Calculated properties

## La2FePt3As4 in P-4m2, #115
r2SCAN results
states at the Fermi level per eV per atom of its element (La 5d): 0.47
states at the Fermi level per eV per atom of its element (La 4f): 0.10
states at the Fermi level per eV per atom of its element (Fe 3d): 1.35
states at the Fermi level per eV per atom of its element (Pt 5d): 0.23
states at the Fermi level per eV per atom of its element (As 4s): 0.033
states at the Fermi level per eV per atom of its element (As 4p): 0.24

## Pt9InSn2 in P4/mmm, #123
r2SCAN results
states at the Fermi level: 0.42 per eV per atom

## YGaSi in Imma, #74
r2SCAN results
mean interband ε2 from 800 to 2500 nm: 39

## Ag3Au12Sn in P4/mmm, #123
r2SCAN results
nearest neighbours (Ag–Au): 2.90 Å
nearest neighbours (Au–Au): 2.90 Å
nearest neighbours (Au–Sn): 2.94 Å